Within r²SCAN+rVV10, monoclinic Br<sub>6</sub>KPdTl (C2) is found to have a V<sub>zz</sub>(K) of -0.68 ×10²¹ V/m², a quadrupole asymmetry parameter for potassium of 0.34, a K NQCC (absolute value) of 0.997 MHz, a K NQR frequency ν<sub>NQR</sub> (highest line) of 0.508 MHz, a V<sub>zz</sub>(Tl) of -19.6 ×10²¹ V/m² and a quadrupole asymmetry parameter for thallium of 0.97.
rhombohedral B<sub>2</sub>GeO<sub>6</sub>Sr (R-3) was studied in r2SCAN, where its V<sub>zz</sub>(O) equals 8.69 ×10²¹ V/m², its quadrupole asymmetry parameter for oxygen equals 0.86, its O NQCC (absolute value) equals 5.38 MHz and its O NQR frequency ν<sub>NQR</sub> (highest line) equals 1.46 MHz.
Within r²SCAN+rVV10, trigonal As<sub>4</sub>Se<sub>7</sub>Sn (P-3m1) is found to have a V<sub>zz</sub>(Sn) of -1.27 ×10²¹ V/m² and a quadrupole asymmetry parameter for tin of 0.00.
Within r²SCAN+rVV10, monoclinic SnCeNa2Cl8 (P2/m) is found to have a V<sub>zz</sub>(Na) of 0.46 ×10²¹ V/m², a quadrupole asymmetry parameter for sodium of 0.50, a Na NQCC (absolute value) of 1.17 MHz, a Na NQR frequency ν<sub>NQR</sub> (highest line) of 0.608 MHz, a V<sub>zz</sub>(Sn) of -10.3 ×10²¹ V/m² and a quadrupole asymmetry parameter for tin of 0.30.
Within r2SCAN, SrCaCu2Sb2 (P-3m1) is found to have a V<sub>zz</sub>(Sr) of -0.94 ×10²¹ V/m², a quadrupole asymmetry parameter for strontium of 0.00, a Sr NQCC (absolute value) of 6.92 MHz, a Sr NQR frequency ν<sub>NQR</sub> (highest line) of 1.15 MHz, a V<sub>zz</sub>(Ca) of -0.17 ×10²¹ V/m² and a quadrupole asymmetry parameter for calcium of 0.00.
Within r²SCAN+rVV10, orthorhombic KRbAs3 (Fmmm) is found to have a V<sub>zz</sub>(Rb) of 2.78 ×10²¹ V/m², a quadrupole asymmetry parameter for rubidium of 0.44, a Rb NQCC (absolute value) of 8.98 MHz, a Rb NQR frequency ν<sub>NQR</sub> (highest line) of 4.63 MHz, a V<sub>zz</sub>(K) of 1.08 ×10²¹ V/m² and a quadrupole asymmetry parameter for potassium of 0.05.
rhombohedral Ca<sub>2</sub>PPd<sub>3</sub> (R-3m) was studied in r2SCAN, where its V<sub>zz</sub>(Ca) equals -0.87 ×10²¹ V/m², its quadrupole asymmetry parameter for calcium equals 0.00, its Ca NQCC (absolute value) equals 0.857 MHz, its Ca NQR frequency ν<sub>NQR</sub> (highest line) equals 0.184 MHz, its V<sub>zz</sub>(P) equals 3.51 ×10²¹ V/m² and its quadrupole asymmetry parameter for phosphorus equals 0.00.
Within r²SCAN+U, rhombohedral O<sub>6</sub>Ra<sub>2</sub>ScW (R-3m) is found to have a V<sub>zz</sub>(W) of -29.0 ×10²¹ V/m², a quadrupole asymmetry parameter for tungsten of 0.00, a V<sub>zz</sub>(O) of 3.12 ×10²¹ V/m², a quadrupole asymmetry parameter for oxygen of 0.69, an O NQCC (absolute value) of 1.93 MHz and an O NQR frequency ν<sub>NQR</sub> (highest line) of 0.538 MHz.
Within r²SCAN+U+rVV10, rhombohedral Cl<sub>6</sub>Cs<sub>3</sub>MnNa (R-3c) is found to have a V<sub>zz</sub>(Cl) of 4.60 ×10²¹ V/m², a quadrupole asymmetry parameter for chlorine of 0.21, a Cl NQCC (absolute value) of 9.09 MHz and a Cl NQR frequency ν<sub>NQR</sub> (highest line) of 4.58 MHz.
monoclinic Al<sub>2</sub>Au<sub>4</sub>Sr<sub>3</sub> (C2/m) was studied in r2SCAN, where its V<sub>zz</sub>(Al) equals 1.73 ×10²¹ V/m², its quadrupole asymmetry parameter for aluminum equals 0.45, its Al NQCC (absolute value) equals 6.14 MHz and its Al NQR frequency ν<sub>NQR</sub> (highest line) equals 1.77 MHz.
monoclinic Mn<sub>2</sub>Pd<sub>8</sub>Ta (C2/m) was studied in r2SCAN, where its V<sub>zz</sub>(Ta) equals 3.00 ×10²¹ V/m², its quadrupole asymmetry parameter for tantalum equals 0.63, its Ta NQCC (absolute value) equals 230 MHz, its Ta NQR frequency ν<sub>NQR</sub> (highest line) equals 47.2 MHz, its V<sub>zz</sub>(Mn) equals -1.34 ×10²¹ V/m² and its quadrupole asymmetry parameter for manganese equals 0.97.
tetragonal F<sub>6</sub>NaPbY (P4<sub>2</sub>nm) was studied in r2SCAN, where its V<sub>zz</sub>(Y) equals -5.86 ×10²¹ V/m² and its quadrupole asymmetry parameter for yttrium equals 0.80.
Within r2SCAN, rhombohedral MgNi<sub>4</sub>P<sub>2</sub> (R-3m) is found to have a V<sub>zz</sub>(Mg) of -0.12 ×10²¹ V/m², a quadrupole asymmetry parameter for magnesium of 0.00, a Mg NQCC (absolute value) of 0.574 MHz, a Mg NQR frequency ν<sub>NQR</sub> (highest line) of 0.172 MHz, a V<sub>zz</sub>(P) of 2.73 ×10²¹ V/m² and a quadrupole asymmetry parameter for phosphorus of 0.00.
Within r2SCAN, hexagonal CCdFO<sub>3</sub>Rb (P-6m2) is found to have a V<sub>zz</sub>(Rb) of -7.09 ×10²¹ V/m², a quadrupole asymmetry parameter for rubidium of 0.00, a Rb NQCC (absolute value) of 22.9 MHz, a Rb NQR frequency ν<sub>NQR</sub> (highest line) of 11.5 MHz, a V<sub>zz</sub>(Cd) of -1.33 ×10²¹ V/m² and a quadrupole asymmetry parameter for cadmium of 0.00.
Within r2SCAN, tetragonal Fe<sub>2</sub>La<sub>2</sub>O<sub>3</sub>S<sub>2</sub> (I4/mmm) is found to have a V<sub>zz</sub>(S) of -3.37 ×10²¹ V/m², a quadrupole asymmetry parameter for sulfur of 0.00, a S NQCC (absolute value) of 5.65 MHz and a S NQR frequency ν<sub>NQR</sub> (highest line) of 2.82 MHz.
rhombohedral BaGa<sub>12</sub>Ir<sub>6</sub> (R-3m) was studied in r2SCAN, where its V<sub>zz</sub>(Ba) equals 1.78 ×10²¹ V/m², its quadrupole asymmetry parameter for barium equals 0.00, its Ba NQCC (absolute value) equals 10.1 MHz and its Ba NQR frequency ν<sub>NQR</sub> (highest line) equals 5.07 MHz.
orthorhombic Ag<sub>10</sub>BaPd<sub>2</sub> (Fmmm) was studied in r2SCAN, where its V<sub>zz</sub>(Ba) equals 2.48 ×10²¹ V/m², its quadrupole asymmetry parameter for barium equals 0.99, its Ba NQCC (absolute value) equals 14.1 MHz, its Ba NQR frequency ν<sub>NQR</sub> (highest line) equals 8.14 MHz, its V<sub>zz</sub>(Pd) equals 6.31 ×10²¹ V/m² and its quadrupole asymmetry parameter for palladium equals 0.99.
Within r2SCAN, MgPd2PtO6 (Cmmm) is found to have a V<sub>zz</sub>(Mg) of 2.16 ×10²¹ V/m², a quadrupole asymmetry parameter for magnesium of 0.33, a Mg NQCC (absolute value) of 10.4 MHz and a Mg NQR frequency ν<sub>NQR</sub> (highest line) of 3.05 MHz.
orthorhombic C<sub>14</sub>H<sub>18</sub>N<sub>3</sub>OP (Cmc2<sub>1</sub>) was studied in r²SCAN+rVV10, where its V<sub>zz</sub>(P) equals -3.49 ×10²¹ V/m², its quadrupole asymmetry parameter for phosphorus equals 0.31, its V<sub>zz</sub>(O) equals 7.95 ×10²¹ V/m², its quadrupole asymmetry parameter for oxygen equals 0.18, its O NQCC (absolute value) equals 4.92 MHz and its O NQR frequency ν<sub>NQR</sub> (highest line) equals 1.47 MHz.
Within r²SCAN+rVV10, monoclinic C<sub>8</sub>H<sub>16</sub>CuF<sub>6</sub>N<sub>4</sub>O<sub>4</sub>V (P2/c) is found to have a V<sub>zz</sub>(Cu) of -11.9 ×10²¹ V/m², a quadrupole asymmetry parameter for copper of 0.01, a Cu NQCC (absolute value) of 63.5 MHz, a Cu NQR frequency ν<sub>NQR</sub> (highest line) of 31.7 MHz, a V<sub>zz</sub>(V) of 11.1 ×10²¹ V/m² and a quadrupole asymmetry parameter for vanadium of 0.04.
Within r²SCAN+U, rhombohedral CaF<sub>6</sub>Mo (R-3) is found to have a V<sub>zz</sub>(Ca) of -0.68 ×10²¹ V/m², a quadrupole asymmetry parameter for calcium of 0.00, a Ca NQCC (absolute value) of 0.671 MHz, a Ca NQR frequency ν<sub>NQR</sub> (highest line) of 0.144 MHz, a V<sub>zz</sub>(Mo) of 17.5 ×10²¹ V/m² and a quadrupole asymmetry parameter for molybdenum of 0.00.
Within r2SCAN, rhombohedral Ca<sub>2</sub>La<sub>2</sub>Pt<sub>3</sub> (R-3m) is found to have a V<sub>zz</sub>(Ca) of 1.88 ×10²¹ V/m², a quadrupole asymmetry parameter for calcium of 0.00, a Ca NQCC (absolute value) of 1.85 MHz, a Ca NQR frequency ν<sub>NQR</sub> (highest line) of 0.397 MHz, a V<sub>zz</sub>(La) of -4.16 ×10²¹ V/m² and a quadrupole asymmetry parameter for lanthanum of 0.00.
monoclinic BiCl<sub>6</sub>Rh (C2) was studied in r²SCAN+rVV10, where its V<sub>zz</sub>(Bi) equals 14.3 ×10²¹ V/m², its quadrupole asymmetry parameter for bismuth equals 0.27, its Bi NQCC (absolute value) equals 145 MHz, its Bi NQR frequency ν<sub>NQR</sub> (highest line) equals 24.1 MHz, its V<sub>zz</sub>(Rh) equals -1.04 ×10²¹ V/m² and its quadrupole asymmetry parameter for rhodium equals 0.91.
monoclinic As<sub>2</sub>CaO<sub>7</sub>V (P2<sub>1</sub>/c) was studied in r²SCAN+U, where its V<sub>zz</sub>(Ca) equals 3.30 ×10²¹ V/m², its quadrupole asymmetry parameter for calcium equals 0.04, its Ca NQCC (absolute value) equals 3.26 MHz, its Ca NQR frequency ν<sub>NQR</sub> (highest line) equals 0.698 MHz, its V<sub>zz</sub>(V) equals 3.59 ×10²¹ V/m² and its quadrupole asymmetry parameter for vanadium equals 0.76.